Calculated properties

Task: estimate the TPSS result for layered NiLiO2 (R-3m, no. 166) (pressure: 8 GPa).
Answer: net spin moment 0.25 μ_B/atom

Task: estimate the r2SCAN+SOC result for NiPt2Fe (P4/mmm, no. 123).
Answer: net spin moment 1.27 μ_B/atom